Simulation summary

With LAK, we obtain for InGa₃P₂Sb₂ in Cm, no. 8 (remark: doubtful: it includes the strain energy of another functional's geometry) an energy of mixing from In2PSb and Ga2PSb in the R3m structure of -7.398 meV/atom.